Q: What does r2SCAN meta-GGA give for the (0 0 1) PtNiSi2 surface [P2_1/m, monoclinic] (ISPIN = 1)?
A: The surface energy is 1.57 J/m2.

Task: estimate the r2SCAN+rVV10 result for the (1 1 0) SnCd14Te16 surface [I-42m, tetragonal] (remark: may be polar).
Answer: surface energy 0.42 J/m2

Task: estimate the r2SCAN meta-GGA result for the (10-2) surface of Dy8Si8O27 [P2/m].
Answer: surface energy 1.50 J/m2

Task: estimate the r2SCAN meta-GGA result for the (110) surface of TeSeO4 [Pmc21].
Answer: surface energy 0.38 J/m2

Q: What does r2SCAN+rVV10 give for the (0 1 0) Rb4AsBr3 surface [P2_1, monoclinic] (remark: may be polar)?
A: The surface energy is 0.21 J/m2.

Task: estimate the r2SCAN+rVV10 result for the (1 0 1) CuLu2LiSe4 surface [Pm, monoclinic].
Answer: surface energy 0.56 J/m2

Q: What does r2SCAN+rVV10 give for the (1 1 1) Zn2MgCl6 surface [C2/c, monoclinic]?
A: The surface energy is 0.29 J/m2.

Task: estimate the r2SCAN meta-GGA result for the (0 1 1) WZnNa4N4 surface [I222, orthorhombic].
Answer: surface energy 0.75 J/m2

Task: estimate the r2SCAN meta-GGA result for the (0 0 1) Cu2NiTi surface [I4/mmm, tetragonal] (ISPIN = 1).
Answer: surface energy 2.05 J/m2

Q: What does r2SCAN+rVV10 give for the (0 0 1) SnLiNaTe2 surface [Pnma, orthorhombic]?
A: The surface energy is 0.29 J/m2.

Task: estimate the r2SCAN+rVV10 result for the (1 1 -1) Al7Sb2Te8 surface [C2, monoclinic].
Answer: surface energy 0.34 J/m2

Task: estimate the r2SCAN meta-GGA result for the (0 1 1) Pa4CuTl11F32 surface [Cm, monoclinic] (remark: perhaps lowered by a distortion).
Answer: surface energy 0.17 J/m2

Q: What does r2SCAN meta-GGA give for the (0 2 1) BiP9 surface [P2_1, monoclinic]?
A: The surface energy is 0.06 J/m2.

Q: What does GGA-PBEsol give for the (0001) Zr5Ge3O surface [P6_3/mcm, hexagonal]?
A: The surface energy is 1.88 J/m2.

Q: What does r2SCAN meta-GGA give for the (1 1 4) Ga2ZnZr surface [I4/mmm, tetragonal]?
A: The surface energy is 1.24 J/m2.

Q: What does r2SCAN meta-GGA give for the (110) surface of LiTiPt2 [Fm-3m]?
A: The surface energy is 1.42 J/m2.

Task: estimate the r2SCAN meta-GGA result for the (10-12) surface of Ta4CN3 [P63/mmc].
Answer: surface energy 2.96 J/m2

Task: estimate the r2SCAN+rVV10 result for the (2 1 1) ordered Rb0.5K0.5Sn surface [I4_1/acd, tetragonal] (remark: perhaps lowered by a distortion).
Answer: surface energy 0.36 J/m2

Task: estimate the r2SCAN meta-GGA result for the (1 0 3) SnLa3C surface [Pnma, orthorhombic].
Answer: surface energy 0.76 J/m2

Task: estimate the r2SCAN meta-GGA result for the (1 0 1) Rh4Mg8Ca2Na surface [I4/mmm, tetragonal].
Answer: surface energy 0.85 J/m2

Q: What does r2SCAN+rVV10 give for the (1 0 -1) tantalum oxytriiodide surface [C2/m, monoclinic]?
A: The surface energy is 0.16 J/m2.

Task: estimate the r2SCAN meta-GGA result for the (10-10) surface of AlTaN2 [P63/mmc].
Answer: surface energy 2.41 J/m2

Task: estimate the r2SCAN meta-GGA result for the (3 3 1) ordered RhIn0.5Ga0.5 surface [Fm-3m, cubic].
Answer: surface energy 1.31 J/m2

Q: What does r2SCAN meta-GGA give for the (1 0 1) Rh4FeMn2Sb surface [I4_1/amd, tetragonal]?
A: The surface energy is 1.75 J/m2.